## P$_5$TiY$_4$ in #87
r²SCAN results
mean atomic volume: 21.3 Å3/atom